DFT results

Formula  System  Method  Remark  Adsorbate–surface Mo–Al bond length [Å]  z coordinate relative to the highest non-hydrogen atom of the slab without adsorbate [Å]
bare RuAl (110) substrate  Mo atom (bonded to 2 O and 2 Cl, and to 2 Ru and Al of the surface) of intact adsorbed MoO2Cl2, areal coverage of 1.00 per square nanometer  r²SCAN+rVV10  partly dissociated, with a bond stretched by over 18%; at best metastable, as a reacted form is lower  2.94  2.2